Calculated properties

Crystal; Space group; Method; Result
C4H8CuO6; P-1; r2SCAN+rVV10; bulk modulus 21 GPa
ordered TiNiPdIn₀.₅Al₀.₅; P-4m2, no. 115; r²SCAN; "absolute value of the nuclear quadrupole coupling constant of palladium 26.4 MHz; highest Pd NQR frequency 7.89 MHz; electric field gradient Vzz at In 1.18 ×10²¹ V/m²; η of the EFG at In 0.00; absolute value of the nuclear quadrupole coupling constant of indium 22.1 MHz; highest In NQR frequency 3.68 MHz"
VSbO₄ (vanadium antimonate); Pnna, no. 52; r²SCAN; "electric field gradient Vzz at V -3.75 ×10²¹ V/m²; η of the EFG at V 0.06; absolute value of the nuclear quadrupole coupling constant of vanadium 4.72 MHz; highest V NQR frequency 1.01 MHz; electric field gradient Vzz at Sb -32.3 ×10²¹ V/m²; η of the EFG at Sb 0.30"
LaRhPt₄ intermetallic; Cmmm, no. 65; r²SCAN; "R at λ = 450 nm 60 %; R at λ = 550 nm 61 %; R at λ = 633 nm 64 %; R at λ = 650 nm 64 %"